First-principles data

crystal & space group & method & minimum first-shell distance around Co [angstrom] & distance from Co to its farthest first-shell neighbor [angstrom] \\
\hline
CCoMnSi2Y2 & Cm, monoclinic & r2SCAN meta-GGA & 1.825 & 1.825 \\
CCo2In2Y2 & C2/m, monoclinic & r2SCAN meta-GGA & 1.755 & 1.755 \\